DFT results

| formula | functional | remark | result |
|---|---|---|---|
| P6_3mc CdBr2(0001) [4H polytype]/P2_1/m In6S7(101) interface | r2SCAN+rVV10 with HSE06 band edges | - | valence offset (film less substrate) -2.94 eV; conduction offset (film less substrate) 0.246 eV |
| P63/mmc PtSn(10-10) on P-4m2 AlInP2(112) [zincblende (110)] | r2SCAN+rVV10 with HSE06 band edges | this method failed a lab check: a barrier's change between two metals on one substrate | electron barrier 1.50 eV; hole barrier 0.690 eV |